At the ωB97X-D3(BJ) level, gaseous CoCl2(AsH3)⁺ (quintet, cation of: (arsine)dichlorocobalt) (remark: a ground state's spin is unsure) shows a zero-point energy correction of 0.756 eV and a harmonic wavenumber of the highest-frequency mode of 2396 1/cm.
At the ωB97X-D3(BJ) level, gaseous SiH3(Me-amd) (name: (N,N'-dimethylacetamidinato)silane) shows a zero-point energy correction of 4.316 eV.
At the ωB97X-D3(BJ) level, gaseous Ti(vinyl)(OMe)3⁻ (doublet, anion of: trimethoxo(vinyl)titanium) shows a zero-point energy correction of 4.431 eV.
At the ωB97X-D3(BJ) level, gaseous SnClI3⁻ (doublet, anion of: chlorotriiodotin) shows a zero-point energy correction of 0.064 eV, a min. harmonic vib. freq. of 7 1/cm and a harmonic wavenumber of the highest-frequency mode of 324 1/cm.
According to ωB97X-D3(BJ), gaseous SiBr2I2 (name: dibromodiiodosilane) has a zero-point energy correction of 0.134 eV, a min. harmonic vib. freq. of 69 1/cm and a harmonic wavenumber of the highest-frequency mode of 505 1/cm.
At the ωB97X-D3(BJ) level, gaseous GeCp(OH)⁻ (doublet, rearranged, anion of: (cyclopentadienyl)(hydroxo)germanium) shows a zero-point energy correction of 2.593 eV.
At the ωB97X-D3(BJ) level, gaseous Mo(O2CH)2 (name: bis(formato)molybdenum) shows a zero-point energy correction of 1.307 eV.
According to ωB97X-D3(BJ), gaseous GeHI3⁺ (doublet, rearranged, cation of: triiodogermane) has a zero-point energy correction of 0.282 eV, a min. harmonic vib. freq. of 63 1/cm and a harmonic wavenumber of the highest-frequency mode of 2252 1/cm.
According to ωB97X-D3(BJ), gaseous Se(iPr)2⁻ (doublet, in loosely held pieces, anion of: diisopropylselenium) (remark: the ion is at best metastable) has a zero-point energy correction of 4.981 eV.
According to ωB97X-D3(BJ), gaseous Hf(NCO)3⁺ (singlet, cation of: tris(isocyanato)hafnium) has a zero-point energy correction of 1.100 eV.
At the ωB97X-D3(BJ) level, gaseous ReS2⁻ (triplet, anion of: rhenium disulfide) shows a zero-point energy correction of 0.071 eV.
According to ωB97X-D3(BJ), gaseous AlH2I (name: dihydridoiodoaluminium) has a zero-point energy correction of 0.384 eV.
According to ωB97X-D3(BJ), gaseous [LiF]2 (name: lithium fluoride dimer) has a zero-point energy correction of 0.196 eV.
At the ωB97X-D3(BJ) level, gaseous HfCl2(OEt) (name: dichloro(ethoxo)hafnium) shows a zero-point energy correction of 1.977 eV.
According to ωB97X-D3(BJ), gaseous NbO(NH2)2⁺ (singlet, cation of: diamidooxoniobium) has a zero-point energy correction of 1.505 eV, a min. harmonic vib. freq. of 164 1/cm and a harmonic wavenumber of the highest-frequency mode of 3611 1/cm.
At the ωB97X-D3(BJ) level, gaseous Si(NiPr2)⁻ (triplet, anion of: (diisopropylamido)silicon) (remark: a ground state's spin is unsure; more diffuse functions might bind the anion more) shows a zero-point energy correction of 5.292 eV.